{"compound": "LiZr2S4 (100)", "space_group": "Fd-3m", "method": "r²SCAN+rVV10", "surface formation energy [J m-2]": 0.7}
{"compound": "BeCdGe2P4 (121)", "space_group": "I-4", "method": "r2SCAN meta-GGA", "surface formation energy [J m-2]": 0.8}
{"compound": "YMoB4 (041)", "space_group": "Pbam", "method": "r2SCAN meta-GGA", "surface formation energy [J m-2]": 2.5}
{"compound": "BaAg3Cd2 (21-31)", "space_group": "P6/mmm", "method": "r2SCAN meta-GGA", "surface formation energy [J m-2]": 0.7}
{"compound": "TiVTc2", "space_group": "Fm-3m", "system": "(221) surface", "method": "r2SCAN meta-GGA", "surface formation energy [J m-2]": 3.1}
{"compound": "ScIn3S6 (001)", "space_group": "I4_1/amd", "method": "r²SCAN+rVV10", "surface formation energy [J m-2]": 0.3}
{"compound": "MgCd3S4", "space_group": "P-43m", "system": "(110) surface", "method": "r²SCAN+rVV10", "surface formation energy [J m-2]": 0.6}
{"compound": "NbPd7 (116)", "space_group": "I4/mmm", "method": "r2SCAN meta-GGA", "surface formation energy [J m-2]": 1.8}
{"compound": "HfSnTe4 (041)", "space_group": "Cmc2_1", "method": "r²SCAN+rVV10", "surface formation energy [J m-2]": 0.2}
{"compound": "Cu2MgGeSeS3 (001)", "space_group": "Cm", "method": "r2SCAN meta-GGA", "surface formation energy [J m-2]": 0.4}
{"compound": "Ni3(AsO4)2 (nickel(II) arsenate)", "space_group": "Cmce", "system": "(120) surface", "method": "r²SCAN+U", "surface formation energy [J m-2]": 1.2}
{"compound": "CdAlSbTe (010)", "space_group": "Pmn2_1", "method": "r²SCAN+rVV10", "surface formation energy [J m-2]": 0.3}
{"compound": "Ca3Al2GeAs (001)", "space_group": "Imm2", "method": "r2SCAN meta-GGA", "surface formation energy [J m-2]": 0.5}
{"compound": "Zr6N (11-21)", "space_group": "P-31m", "method": "r2SCAN meta-GGA", "surface formation energy [J m-2]": 1.8}
{"compound": "SrZnBi2 (101)", "space_group": "I4/mmm", "method": "GGA-PBEsol", "surface formation energy [J m-2]": 0.5}
{"compound": "FeB (iron monoboride)", "space_group": "Cmcm", "system": "(010) surface", "method": "r2SCAN meta-GGA", "surface formation energy [J m-2]": 2.4}
{"compound": "alpha-strontium aluminate (10-2)", "method": "r2SCAN meta-GGA", "surface formation energy [J m-2]": 1.4}
{"compound": "Hf2Zr2N3", "space_group": "C2/m", "system": "(001) surface", "method": "r2SCAN meta-GGA", "surface formation energy [J m-2]": 2.0}
{"compound": "HfBe2 (10-12)", "space_group": "P6/mmm", "method": "GGA-PBEsol", "surface formation energy [J m-2]": 2.5}
{"compound": "CaIn10O16 (10-14)", "space_group": "R3m", "method": "r2SCAN meta-GGA", "surface formation energy [J m-2]": 1.2}
{"compound": "NbW2B4 (017)", "space_group": "Immm", "method": "r2SCAN meta-GGA", "surface formation energy [J m-2]": 2.7}
{"compound": "CaLaGa3OS6 (021)", "space_group": "P2_1", "method": "r²SCAN+rVV10", "surface formation energy [J m-2]": 0.9}
{"compound": "monoclinic Cu2GeS3", "space_group": "Cc", "system": "(001) surface", "method": "r²SCAN+rVV10", "remark": "may be polar", "surface formation energy [J m-2]": 0.6}
{"compound": "TaNbC2 (10-14)", "space_group": "R-3m", "method": "r2SCAN meta-GGA", "surface formation energy [J m-2]": 1.6}